Computed values

Formula & System & Functional & Remark & Result \\
\hline
bare tungsten(110) & reaction HfCl4 → HfCl3* + Cl* at a full inhibitor layer of FC6H4NH2 (bound by FC6H4NH2 → C6H5NF* + ½ H2; 2.7 per nm²), less one molecule per cell,, 1.48 nm² supercell, gas pressure 10 Pa & transition-state theory on r2SCAN+rVV10 & not checked against measurements; from a constrained structure, not a true saddle; with estimated vibrations & log10 of the net rate per site in s⁻¹, ignoring competing reactions (150 °C) 4.2; log10 of the net rate per site in s⁻¹, ignoring competing reactions (250 °C) 4.1; log10 of the net rate per site in s⁻¹, ignoring competing reactions (350 °C) 4.1 \\
bare TiN(100) & reaction [C4H9S]* + AlHMe2 → Me* + [C4H9S]AlHMe (AlHMe2 = hydridodimethylaluminium) at a full inhibitor layer of butanethiol (bound by BuSH → C4H9S* + ½ H2; 5.6 per nm²), 1.78 nm² cell, gas at 10 Pa & transition-state theory on r2SCAN+rVV10 & not checked against measurements; from a constrained structure, not a true saddle; other bonds change too; the reference layer relaxed to a lower form; the top may be a constrained point on the way into the layer; with estimated vibrations & log10 of the reaction probability per collision (250 °C) -13.4 \\